Calculated properties

silicon-I, substitutional Al neighboring the O interstitial, total magnetization (μB): 0 for q = +1, 1 for q = 0 by DD-r2SCAN (remark: one charge is never the lowest (negative U); one vibration describes it poorly; such barriers missed their lab check, and real ones can be far lower) => classical capture barrier from the configuration-coordinate curves (hole capture at charge 0) 0.34 eV